Calculated properties

CsRb6GdO5 (R3, No. 146) / DFT-PBE / net spin moment 0.54 μB per atom